Computed values

NiRh2In3 (space group P-3m1)
functional: DFT-r2SCAN
absorption cross section per unit volume of a small sphere in water from 400 to 700 nm: 22 μm²/μm³
absorption cross section per unit volume of a small sphere in water from 700 to 1350 nm: 8.6 μm²/μm³

Hf2AlSn3 (space group Amm2)
functional: DFT-r2SCAN
absorption cross section per unit volume of a small sphere in water from 400 to 700 nm: 9.7 μm²/μm³
absorption cross section per unit volume of a small sphere in water from 700 to 1350 nm: 4.4 μm²/μm³

CaNbRh2 (space group P4/mmm)
functional: DFT-r2SCAN
absorption cross section per unit volume of a small sphere in water from 400 to 700 nm: 12 μm²/μm³
absorption cross section per unit volume of a small sphere in water from 700 to 1350 nm: 5.3 μm²/μm³

LaNi2Al (space group R-3m)
functional: DFT-r2SCAN
absorption cross section per unit volume of a small sphere in water from 400 to 700 nm: 20 μm²/μm³
absorption cross section per unit volume of a small sphere in water from 700 to 1350 nm: 5.3 μm²/μm³

Mg3Al2 (space group Cmmm)
functional: DFT-r2SCAN
absorption cross section per unit volume of a small sphere in water from 400 to 700 nm: 5.7 μm²/μm³
absorption cross section per unit volume of a small sphere in water from 700 to 1350 nm: 1.2 μm²/μm³

tetragonal In4Rh5Nb (space group P4/mmm)
functional: DFT-r2SCAN
absorption cross section per unit volume of a small sphere in water from 400 to 700 nm: 17 μm²/μm³
absorption cross section per unit volume of a small sphere in water from 700 to 1350 nm: 5.5 μm²/μm³

ZnGaAl (space group Amm2)
functional: DFT-r2SCAN
absorption cross section per unit volume of a small sphere in water from 400 to 700 nm: 4.0 μm²/μm³
absorption cross section per unit volume of a small sphere in water from 700 to 1350 nm: 1.6 μm²/μm³

orthorhombic In2Se (space group Cmcm)
functional: r2SCAN+rVV10
absorption cross section per unit volume of a small sphere in water from 400 to 700 nm: 12 μm²/μm³
absorption cross section per unit volume of a small sphere in water from 700 to 1350 nm: 4.6 μm²/μm³

tetragonal Os2NpSi2 (space group I4/mmm)
functional: DFT-r2SCAN
absorption cross section per unit volume of a small sphere in water from 400 to 700 nm: 14 μm²/μm³
absorption cross section per unit volume of a small sphere in water from 700 to 1350 nm: 6.5 μm²/μm³

hexagonal Zn3Rh2Sr (space group P6/mmm)
functional: DFT-r2SCAN
absorption cross section per unit volume of a small sphere in water from 400 to 700 nm: 16 μm²/μm³
absorption cross section per unit volume of a small sphere in water from 700 to 1350 nm: 5.9 μm²/μm³

orthorhombic Au2CaSi (space group Cmcm)
functional: DFT-r2SCAN
absorption cross section per unit volume of a small sphere in water from 400 to 700 nm: 14 μm²/μm³
absorption cross section per unit volume of a small sphere in water from 700 to 1350 nm: 7.2 μm²/μm³

tetragonal Zn3MgBa2Ge4 (space group P-4m2)
functional: DFT-r2SCAN
absorption cross section per unit volume of a small sphere in water from 400 to 700 nm: 11 μm²/μm³
absorption cross section per unit volume of a small sphere in water from 700 to 1350 nm: 7.7 μm²/μm³

monoclinic Al8ZnRh2 (space group C2/m)
functional: DFT-r2SCAN
absorption cross section per unit volume of a small sphere in water from 400 to 700 nm: 9.9 μm²/μm³
absorption cross section per unit volume of a small sphere in water from 700 to 1350 nm: 4.2 μm²/μm³

PdPt5P (space group P4/mmm)
functional: DFT-r2SCAN
absorption cross section per unit volume of a small sphere in water from 400 to 700 nm: 16 μm²/μm³
absorption cross section per unit volume of a small sphere in water from 700 to 1350 nm: 4.3 μm²/μm³

Y6Zn2Bi (space group Immm)
functional: DFT-r2SCAN
absorption cross section per unit volume of a small sphere in water from 400 to 700 nm: 22 μm²/μm³
absorption cross section per unit volume of a small sphere in water from 700 to 1350 nm: 6.2 μm²/μm³

tetragonal Pt6ScSb (space group P4/mmm)
functional: DFT-r2SCAN
absorption cross section per unit volume of a small sphere in water from 400 to 700 nm: 8.9 μm²/μm³
absorption cross section per unit volume of a small sphere in water from 700 to 1350 nm: 3.0 μm²/μm³